At the rev-vdW-DF2 level, CH3N(CH3)CH2CHNCH3 adsorbed on Al-terminated Ni2Al3(10-11) shows a nearest surface Al distance from adsorbate N of 1.86 Å, a nearest surface Al distance from adsorbate C of 2.04 Å, a longest C-N bond length in the adsorbate of 1.51 Å and a d_C–C of the adsorbed species of 1.53 Å. According to rev-vdW-DF2, a TDMAT adsorbate on the otherwise clean Al(111) surface (associative (non-dissociative) adsorption at 0.91 nm⁻²) (remark: partly dissociated, with a bond stretched by over 18%) has a minimum N-Al distance between adsorbate N and surface Al of 1.97 Å.